| compound | symmetry | system | method | result |
|---|---|---|---|---|
| CoPtFe<sub>5</sub> | R3m | - | DFT-r2SCAN | energy of formation -0.02 eV/atom |
| Ti3Nb2V2N7 | R3m | +2.25% biaxial strain in the (0001) plane, other dimensions held | DFT-r2SCAN | density of states within about 0.4 eV of the Fermi level 0.619 states/eV per atom; mean in-plane stress, positive in tension 13.72 GPa |